[r²SCAN+rVV10] B7H8O16Sm (P-1): hole density of states mass = 9.3 m_e, effective density of valence states at 300 K = 7.2e+20 per cm³, distance to the next valence band = 0.02 eV